{"compound": "Tl2Sc2PaSe6", "space_group": "C2/m", "method": "r2SCAN+rVV10", "absolute local spin moment on Pa including SOC [Bohr magnetons]": 0.85}